DFT results

We ran r2SCAN+rVV10 on the reaction ZnEt2 → ZnEt* + Et* (ZnEt2 = diethylzinc) at a full inhibitor layer of aniline (bound by aniline → C6H6N* + ½ H2; 2.6 per nm²), less one molecule per cell, on clean Mo(110) surface (1.54 nm² cell) (remark: not checked against measurements; from a constrained structure, not a true saddle) and found that its ΔE‡ relative to the separated reactants is -1.74 eV, its ETS − EIS, with the adsorbed state as initial state (IS) is 0.21 eV and its ETS(inhibited) − ETS(uninhibited), each at its best site is 0.27 eV. When the reaction [C2H3O2]* + Ru(dmbd)(CO)3 → [C2H3O2]Ru(dmbd)(CO)2* + CO (Ru(dmbd)(CO)3 = tricarbonyl(2,3-dimethylbutadiene)ruthenium) at a full inhibitor layer of acetic acid (bound by AcOH + OH* → C2H3O2* + H2O; 0.7 per nm²) on methylated amorphous SiO2 (a model of SiOCH), with 2.8 Si-CH3 and 1.4 OH per nm² (1.45 nm² cell) is calculated with r2SCAN+rVV10 (remark: not checked against measurements; one patch of a glass that a learned potential made; the slab may have a lower form), the final-state energy with products adsorbed, relative to reactants at infinite separation is 1.23 eV and the net reaction energy with reactants and products at infinite separation is 1.10 eV.